We ran DFT-r2SCAN on FePt12Al3 intermetallic (space group P4/mmm, tetragonal) and found that its nearest-neighbour Pt–Al distance is 2.74 Å, its nearest-neighbour Fe–Pt distance is 2.75 Å and its shortest Pt–Pt bond length is 2.75 Å.
We ran DFT-r2SCAN on Gd3Au4Al2 intermetallic (space group C2/m, monoclinic) and found that its nearest-neighbour Au–Al distance is 2.57 Å and its nearest-neighbour Gd–Au distance is 3.01 Å.
We ran DFT-r2SCAN on CrW3O12 (space group P1) and found that its nearest-neighbour Cr–O distance is 1.62 Å and its nearest-neighbour W–O distance is 1.73 Å.
We ran DFT-r2SCAN on CaPb(BO3)2 (space group R-3) and found that its nearest-neighbour B–O distance is 1.38 Å, its nearest-neighbour Pb–O distance is 2.18 Å and its nearest-neighbour Ca–O distance is 2.36 Å.
We ran r2SCAN+rVV10 on Tl2PuBr6 (thallium plutonium bromide) (space group P-31m, trigonal) and found that its nearest-neighbour Pu–Br distance is 2.77 Å and its nearest-neighbour Tl–Br distance is 3.27 Å.
When Y3Cu4Si2 (yttrium copper silicide) (space group C2/m, monoclinic) is calculated with DFT-r2SCAN, the nearest-neighbour Cu–Si distance is 2.37 Å and the nearest-neighbour Y–Cu distance is 2.99 Å.
We ran r2SCAN+rVV10 on Rb2Tl2HgBr6 (rubidium thallium mercury bromide) (space group C2/m, monoclinic) and found that its nearest-neighbour Hg–Br distance is 2.85 Å, its nearest-neighbour Tl–Br distance is 3.22 Å and its nearest-neighbour Rb–Br distance is 3.36 Å.
When cesium trifluoride (CsF3) (space group R-3m, rhombohedral) is calculated with DFT-r2SCAN, the shortest F–F bond length is 1.72 Å and the nearest-neighbour Cs–F distance is 2.95 Å.
When Cu3Ti2Ta2O12 (copper titanium tantalum oxide) (space group C2/m, monoclinic) is calculated with r2SCAN+U, the nearest-neighbour Cu–O distance is 1.96 Å, the nearest-neighbour Ti–O distance is 1.97 Å and the nearest-neighbour Ta–O distance is 1.98 Å.
When Y2Ir4AlGe3 (space group P-4m2) is calculated with DFT-r2SCAN, the nearest-neighbour Ir–Ge distance is 2.41 Å, the nearest-neighbour Ir–Al distance is 2.50 Å and the nearest-neighbour Y–Ge distance is 3.16 Å.
When RaCuAmO2(BO3) (space group P4bm, tetragonal) is calculated with r2SCAN+U, the nearest-neighbour B–O distance is 1.38 Å, the nearest-neighbour Cu–O distance is 1.96 Å, the nearest-neighbour Am–O distance is 2.47 Å and the nearest-neighbour Ra–O distance is 2.82 Å.
When Pd3Pt intermetallic (space group P-6m2, hexagonal) is calculated with DFT-r2SCAN, the shortest Pd–Pd bond length is 2.76 Å and the shortest Pt–Pt bond length is 2.76 Å.